Simulation summary

- Li$_2$HgCl$_4$ (space group I$\bar{4}$): r2SCAN+rVV10 theoretical density 3.55 g/cm³, energy relative to the most stable decomposition products 55 meV atom⁻¹, cohesive energy per atom 2.84 eV per atom
- GdPd$_2$Si$_2$ (space group I4/mmm): r2SCAN shear modulus of elasticity 59.9 GPa, elastic modulus 157 GPa